DFT results

## monoclinic InSb2Se [C2/m, no. 12]
HSE06+SOC results
undoped Seebeck coefficient (third, 300 K): -4 μV/K
undoped Seebeck coefficient (third, 600 K): -13 μV/K
undoped Seebeck coefficient (third, 900 K): -9 μV/K

## cubic Al12Mn [Im-3, no. 204]
r²SCAN results
nearest neighbours (Mn–Al): 2.66 Å